According to DD-RSH-CAM, SSe2Y2 (R3m) (keeping the Bi2SSe2 lattice) has a theoretical smallest direct gap of 3.823 eV.
According to HSEsol, monoclinic O4WZn (-1% uniaxial deformation along [001]) has a theoretical smallest direct gap of 4.421 eV.
According to DFT-HSE06, Cl6Fr2InK (Fm-3m) has a theoretical smallest direct gap of 5.038 eV and a median energy of the optical transitions of 11.32 eV.
According to GW (G0W0@HSE06), AsB6P5 (Cm) (+1.12% shear deformation between [001] and [010]) has a theoretical smallest direct gap of 2.214 eV.
According to DFT-HSE06, AgCuHfRb2Te4 (C222) (P = 2 GPa) has a theoretical smallest direct gap of 2.337 eV.
According to DFT-HSE06, Ti2Pd2GaSb (Ama2) (at 5 GPa) has a theoretical smallest direct gap of 0.929 eV.
At the DFT-HSE06 level, SSe2Te5Zn8 (Pmm2) shows a theoretical smallest direct gap of 1.687 eV.
At the HSE06+D3(BJ) level, C6H4ClNO (P21) shows a theoretical smallest direct gap of 1.952 eV.
At the DD-r2SCANH level, Cs6F2O8STe (F-43m) shows a theoretical smallest direct gap of 6.772 eV.
At the DFT-HSE06 level, As3Rh4SbZr4 (P-43m) (-2.25% uniaxial deformation along [001]) shows a theoretical smallest direct gap of 1.644 eV, a hole mass (harmonic mean over directions) of 0.331 m_e, an energy relative to the unstrained cell of 4.968 meV/atom and a uniaxial stress, positive in tension of -3.695 GPa.
According to HSE12s, LaO4Ta (I41/a) has a theoretical smallest direct gap of 6.674 eV.
At the optB88-vdW level, As2Mg2PSbSi2 (P1) shows a theoretical smallest direct gap of 1.069 eV.
At the HSE12s level, Hf2S8SiZr (P-42m) shows a theoretical smallest direct gap of 1.587 eV and a median energy of the optical transitions of 5.284 eV.
At the PBEsol0 level, LuO2Rb (R-3m) shows a theoretical smallest direct gap of 5.905 eV.
At the GW (G0W0@HSE06) level, BBrClI (P21/m) (biaxially strained by +0.5% in the (010) plane) shows a theoretical smallest direct gap of 6.790 eV.
According to rSCAN, AgBa2CuF2Te2 (P-4m2) has a theoretical smallest direct gap of 1.799 eV.